First-principles data

When the transition state in the aqueous cleavage of the Si-Cl bond of Si(OSiH3)3-Cl (a cluster model of SiO2 with leftover Cl) by OH⁻ (3 further explicit waters, etchant at 1 mol/L, direct path with no adduct; at this point: Si-O forms and Si-Cl breaks) is calculated with B3LYP-D4/C-PCM, the Si-Cl distance (bond to the leaving group) is 2.127 Å, the magnitude of the imaginary frequency is 108 cm-1, the Si-O distance (forming bond) is 2.588 Å and the angle between the forming bond and the bond to the leaving group is 178 degrees.
When a C atom (in C4H12NSi; bonded to 3 H and C; one of 3 alike) of reacted SiH2(NHtBu)2 (split into C4H12NSi (on Hf and O) and C4H10N (on Hf)) on bare monoclinic HfO2(-111) (coverage 0.76 per nm²) is calculated with HSE06 ΔSCF on r2SCAN+rVV10 geometries (remark: its lab check passed, but had no case like this; other products may be lower), the core-level C 1s binding energy (from the vacuum level of the adsorbate-free surface, calibrated to one measured line) is 290.47 eV.
We ran r2SCAN+rVV10 on the reaction [C2H3O2]* + HfCp(OMe)3 → OMe* + [C2H3O2]Hf(C5H5)(OMe)2 (HfCp(OMe)3 = (cyclopentadienyl)trimethoxohafnium) at a full inhibitor layer of acetic acid (bound by AcOH + NH2* → C2H3O2* + NH3; 4.3 per nm²), less one molecule per cell, on a-Si3N4 with an areal density of 4.3 per nm² for NH2 and 4.3 per nm² for NH (1.16 nm² cell) (remark: one patch of a glass that a learned potential made; the slab has a lower form) and found that its Bader charge of the reacting Si atom at the transition state is 3.16 e and its Bader charge of the reacting Hf atom at the transition state is 2.56 e.
When the gas-phase reaction Sn(OEt)4 → SnH(OEt)3 + MeCHO is calculated with PBE0-D3(BJ), the magnitude of the transition state's imaginary frequency is 716 cm-1, the C-H distance in the transition state (breaking bond) is 1.573 Å, the Sn-O distance in the transition state (breaking bond) is 2.235 Å and the Sn-H distance in the transition state (forming bond) is 1.866 Å.